First-principles data

V_O defect in amorphous InGaZnO4 generated with a cooling rate of 3 K/ps (168-atom sample no. 3) was studied in DFT-HSE06 (remark: a learned potential made the glass; not checked against measurements; the RPA puts such levels lower in energy), where its Ec − E(+2/0), lowest-energy site for each charge state equals -0.15 eV.